compound	symmetry	system	method	remark	heat of formation [eV/atom]
Sn2InNi9	P4/mmm	-	r2SCAN meta-GGA	doubtful: it includes the strain energy of another functional's geometry	-0.11
PdNiV	Pmmn	-	PET-OMat-S (machine-learned potential)	-	-0.22
Au2USi2	P4/nmm	-	mBEEF	not the ground state; doubtful: it includes the strain energy of another functional's geometry	-0.12
In2AuSc3	P4/mmm	-	SOGGA	-	-0.60
Ga3RhIr2Zr3	P-62m	-	r2SCAN meta-GGA	-	-0.95
SnAu2Sb	Pmc2_1	-	DFT-LDA	doubtful: it includes the strain energy of another functional's geometry	-0.03
AuTl2K3O2Te	P-4m2	-	DFT (PBEsol)	-	-0.77
NiMgPI	Pmm2	-	MACE-MPA-0 (machine-learned potential)	-	-0.34
InAuO2	P6_3/mmc	-	HSE06 hybrid DFT	doubtful: it includes the strain energy of another functional's geometry	-1.04
ZnCd2PbSe4	P1	-	r2SCAN meta-GGA	-	-0.66
Cu2Co3	R-3m	-	MACE-MPA-0 (machine-learned potential)	-	0.05
NbV4Co	F-43m	-	PET-OMat-S (machine-learned potential)	-	0.17
Al3Rh2Ni	P-3m1	-	DFT (PBEsol)	-	-0.91
AgPt8	I4/mmm	-	SevenNet-0 (machine-learned potential)	-	0.06
C6H3F3	C2/c	-	PET-MAD-S 1.6 (machine-learned potential)	doubtful: it includes the strain energy of another functional's geometry	-0.54
VCr7	P4/mmm	-	PET-OMat-S (machine-learned potential)	-	-0.03
TiSiC2	P6_3mc	-	DFT (PBEsol)	-	-0.10
Li2SiTe3	Imm2	-	vdW-DF-C09	-	-0.47
CuCd5	Pmmm	-	WC	doubtful: it includes the strain energy of another functional's geometry	0.04
SnCd2MgO4	Imm2	-	HSE06 hybrid DFT	doubtful: it includes the strain energy of another functional's geometry	-1.25
TiZrN2H2	P4mm	-	DFT-LDA	-	-1.06
Pt2Mo3	P6_3/mmc	-	r2SCAN meta-GGA	doubtful: it includes the strain energy of another functional's geometry	0.51
MoTaTi2C3	P-1	P-1 chemical order, 60% hetero-pairs	DFT (PBEsol)	-	-0.70
Li2PbNb2O7	I4/mmm	-	DFT (PBEsol)	-	-2.42